DFT results

When monoclinic MoW2NbSi8 in P2/m, No. 10 ((010) biaxial strain, ε = -0.5%) is calculated with PBE, the DOS near E_F (about ±0.4 eV) is 0.206 states/eV per atom.
When tetragonal Co9NbTa2 in P4/mmm, No. 123 (+1.5% [110] uniaxial strain) is calculated with LDA, the DOS near E_F (about ±0.4 eV) is 1.060 states/eV per atom, the energy relative to the unstrained structure is 3.195 meV/atom and the uniaxial stress (tension positive) is 5.957 GPa.
We ran PBE+D3(BJ) on trigonal SnVSe4 in P-3m1, No. 164 (ferromagnetic (10-10) planes stacked antiferromagnetically) and found that its DOS near E_F (about ±0.4 eV) is 0.576 states/eV per atom, its max. atomic spin moment m_s is 1.140 μB and its energy relative to the ferromagnetically initialized configuration is 67.42 meV per V atom.
We ran revPBE on hexagonal WS3 in P6/mmm, No. 191 and found that its DOS near E_F (about ±0.4 eV) is 0.508 states/eV per atom.
We ran TPSS on orthorhombic WVO5 in Pmn2_1, No. 31 (at p = 6 GPa) and found that its DOS near E_F (about ±0.4 eV) is 0.214 states/eV per atom, its spin polarization around the Fermi energy is 66.97 % and its max. atomic spin moment m_s is 0.691 μB.
When VTa2NbO8 in Cmmm is calculated with revPBE, the DOS near E_F (about ±0.4 eV) is 0.457 states/eV per atom, the spin polarization around the Fermi energy is 30.28 % and the max. atomic spin moment m_s is 1.708 μB.
We ran r2SCAN on Zr5Sn3O in P63/mcm (+4.5% shear strain between [0001] and [1-100]) and found that its DOS near E_F (about ±0.4 eV) is 0.479 states/eV per atom, its energy relative to the unstrained structure is 7.319 meV/atom and its τ_shear is 2.801 GPa.
We ran r²SCAN+rVV10 on monoclinic ordered Hf0.25Ti0.75Si in P2_1/m, No. 11 (+3% (001) biaxial strain, out-of-plane dimension fixed) and found that its DOS near E_F (about ±0.4 eV) is 0.403 states/eV per atom.
When orthorhombic Nb2HfPb3O9 in Cmmm, No. 65 (+2% [010] uniaxial strain) is calculated with PBE, the DOS near E_F (about ±0.4 eV) is 0.322 states/eV per atom, the energy relative to the unstrained structure is 2.461 meV/atom and the uniaxial stress (tension positive) is 2.803 GPa.
When tetragonal Ga3Ni12Hf in P4/mmm, No. 123 is calculated with r2SCAN (remark: doubtful), the DOS near E_F (about ±0.4 eV) is 0.601 states/eV per atom and the spin polarization around the Fermi energy is -45.31 %.
We ran PBE on Mn3PdN in P-4m2 (on the lattice of Mn3AgN) and found that its DOS near E_F (about ±0.4 eV) is 0.673 states/eV per atom and its max. atomic spin moment m_s is 3.215 μB.
When Fe3Co6GeSi2 in P-3m1 is calculated with AM05, the DOS near E_F (about ±0.4 eV) is 0.815 states/eV per atom, the spin polarization around the Fermi energy is -48.59 % and the max. atomic spin moment m_s is 2.703 μB.